DFT results

As measured, BaSO3 (P21/m) has a formation enthalpy of -282.6 kcal/mol (298 K). When BaSO3 (P21/m) is calculated with r²SCAN+rVV10, the formation energy per atom is -2.4 eV per atom.
When Mo3GaC (Pm-3m) is calculated with r2SCAN, the formation energy per atom is 0.1 eV per atom.